wurtzite aluminum nitride, Mg-Ca pair (Mg$_{\mathrm{Al}}$–Ca$_{\mathrm{Al}}$), charge 0, spin 1, about Cs symmetry, nucleus: Al with 4 N at 1.87 to 1.88 Å, 4.86 Å from the atom with the most spin, mean of 2 alike by HSE (remark: the ground state is unsure) → quadrupole coupling constant C$_{Q}$(²⁷Al) 4.29 MHz, electric field gradient asymmetry parameter 0.02, N↑ − N↓ in the atom's Voronoi cell -0.002 electrons, N$_{s}$↑ − N$_{s}$↓ in the atom's PAW sphere -0.003 electrons, site-projected net spin of p character (PAW sphere) -0.006 electrons, d-orbital spin population in the atom's PAW sphere 0.004 electrons
θ-alumina (C2/m, no. 12), N-N pair (N$_{\mathrm{O}}$–N$_{\mathrm{O}}$), charge +1, spin 1/2, on the O site with 3 Al at a mean 1.79 Å and the O site with 3 Al at a mean 1.79 Å, about C2h symmetry, nucleus: Al with 3 O at 1.73 to 1.76 Å and 1 N at 1.99 Å, 1.99 Å from the atom with the most spin, mean of 4 alike by PBEsol on HSE06 geometries (remark: this charge is never the stable one) → quadrupole coupling constant C$_{Q}$(²⁷Al) 12.4 MHz, N↑ − N↓ in the atom's Voronoi cell 0.030 electrons